cubic ZrNiCuZn (F-43m), neutral Ni vacancy defect, cell size N_atoms = 32 by r2SCAN meta-GGA → density of states within about 0.4 eV of the Fermi level 0.647 states/eV per atom
hexagonal Mn6Ge2P (P-62m), Ga replacing Ge, 1-in-6 replacement by DFT (PBEsol) → density of states within about 0.4 eV of the Fermi level 0.848 states/eV per atom, spin polarisation near the Fermi level 47.47 %, net spin moment of the cell 26.58 μB, largest spin moment on one atom 2.722 μB
Nb3Mo3CoAl (R3) by HSE06 hybrid DFT → density of states within about 0.4 eV of the Fermi level 0.592 states/eV per atom, spin polarisation near the Fermi level 11.92 %, largest spin moment on one atom 2.258 μB
monoclinic Mg3IrZn8 (Cm), neutral Zn vacancy defect (site 2 of 4), cell size N_atoms = 36 by r2SCAN-L → density of states within about 0.4 eV of the Fermi level 0.221 states/eV per atom
tetragonal Sr2Pt4NiGe3 (P-4m2), Ga replacing Pt (site 2 of 3), 25% Ga-doped by vdW-DF3-opt1 → density of states within about 0.4 eV of the Fermi level 0.670 states/eV per atom
orthorhombic La2Pt3AgGe4 (C222) by HSE12s → density of states within about 0.4 eV of the Fermi level 0.354 states/eV per atom
cubic MgRh2 (Fd-3m), Pb replacing Mg, 25% Pb-doped by optB88-vdW → density of states within about 0.4 eV of the Fermi level 0.905 states/eV per atom
LaRh2B2N (I4/mmm), S substituting for N, 1 in 5 by HISS → density of states within about 0.4 eV of the Fermi level 0.115 states/eV per atom
monoclinic Nb6Mo5Rh (C2/m) by HSEsol → density of states within about 0.4 eV of the Fermi level 0.465 states/eV per atom
tetragonal CrHfCN (P4/mmm) by HSE06 hybrid DFT → density of states within about 0.4 eV of the Fermi level 0.041 states/eV per atom, largest spin moment on one atom 2.621 μB
tetragonal Yb2Au2Pb (P4/mbm), As replacing Pb, 1-in-6 replacement by DFT (PBEsol) (remark: doubtful: the average over energy may be far from the value at the Fermi level itself, and can even change the other way) → density of states within about 0.4 eV of the Fermi level 4.883 states/eV per atom
SnGe7 (Pm), neutral Ge vacancy (site 9 of 14), 32-atom cell by DFT (PBEsol) (remark: doubtful: a label or description may not fit the structure that was computed) → density of states within about 0.4 eV of the Fermi level 0.202 states/eV per atom
tetragonal La2IrNi4Sb3 (P-4m2), neutral La vacancy defect, cell size N_atoms = 30 by HSE06 hybrid DFT → density of states within about 0.4 eV of the Fermi level 0.649 states/eV per atom
hexagonal Zr3AlN2 (P63/mmc), Nb replacing Zr (6-fold site), 1-in-24 replacement by optPBE-vdW → density of states within about 0.4 eV of the Fermi level 0.451 states/eV per atom
BaInP (P4/nmm) by DFT-LDA → density of states within about 0.4 eV of the Fermi level 0.297 states/eV per atom
trigonal Ti4CSb2P (P-3m1), Ge replacing Sb, 1-in-8 replacement by MGGAC → density of states within about 0.4 eV of the Fermi level 0.598 states/eV per atom
hexagonal Laves phase ZrV2 by DFT (PBEsol) → density of states within about 0.4 eV of the Fermi level 1.552 states/eV per atom
monoclinic Ni4AuAgIn6 (P2/m), neutral Ni vacancy defect (site 2 of 4), cell size N_atoms = 36 by HSE06 hybrid DFT → density of states within about 0.4 eV of the Fermi level 0.357 states/eV per atom
WMoRuRh (Pmmm), neutral Ru-on-W antisite, 32-atom cell by DFT (PBEsol) → density of states within about 0.4 eV of the Fermi level 0.774 states/eV per atom
monoclinic Fe3Co4Pt3Ni2 (Pm), Al replacing Ni (13-fold site), 1-in-6 replacement by optPBE-vdW → density of states within about 0.4 eV of the Fermi level 1.009 states/eV per atom, spin polarisation near the Fermi level -54.37 %, net spin moment of the cell 51.12 μB, largest spin moment on one atom 2.781 μB
SrCa3Zn8 (P3m1), neutral Zn vacancy (site 2 of 4), 36-atom cell by DFT (PBEsol) → density of states within about 0.4 eV of the Fermi level 0.503 states/eV per atom
orthorhombic CaRhFeP2 (F222) by optB86b-vdW → density of states within about 0.4 eV of the Fermi level 0.534 states/eV per atom
NiAs-type TiSe (P63/mmc), Bi substituting for Ti, 1 in 18 by DFT (PBEsol) → density of states within about 0.4 eV of the Fermi level 0.674 states/eV per atom
tetragonal Cr5B2Ge (I4/mcm), neutral C in an interstitial position, cell size N_atoms = 32 by rev-vdW-DF2 → density of states within about 0.4 eV of the Fermi level 1.010 states/eV per atom
hexagonal Y4InSnC2 (P-6m2) by HSE06 hybrid DFT → density of states within about 0.4 eV of the Fermi level 0.322 states/eV per atom
NbRuCoAg (Pmmm), Au substituting for Co, 1 in 8 by r2SCAN+rVV10 → density of states within about 0.4 eV of the Fermi level 0.554 states/eV per atom, spin polarisation near the Fermi level -16.48 %, net spin moment of the cell 6.513 μB, largest spin moment on one atom 1.618 μB
hexagonal Mg14ZnSi (P-6m2), neutral Mg vacancy defect (next to 10 Mg, 1 Si and 1 Zn), cell size N_atoms = 32 by vdW-DF2 → density of states within about 0.4 eV of the Fermi level 0.406 states/eV per atom
tetragonal Ta2Mo3 (P4/mmm) by r2SCAN+SOC → density of states within about 0.4 eV of the Fermi level 0.601 states/eV per atom
rhombohedral Ni3Sn4 (R-3m), neutral Sn vacancy defect (10-fold site), cell size N_atoms = 28 by r2SCAN+SOC → density of states within about 0.4 eV of the Fermi level 0.435 states/eV per atom
orthorhombic molybdenum diphosphide (Cmc21) by HSE06 hybrid DFT → density of states within about 0.4 eV of the Fermi level 0.112 states/eV per atom
Ta2AgCuAl2 (Pm), Sc substituting for Ta (next to 2 Ag, 7 Al, 3 Cu and 4 Ta), 1 in 12 by HISS → density of states within about 0.4 eV of the Fermi level 0.432 states/eV per atom
hexagonal Mg3PtGa3Ge2 (P-62m), As replacing Ge, 8.33% As-doped by GAM (remark: doubtful) → density of states within about 0.4 eV of the Fermi level 0.313 states/eV per atom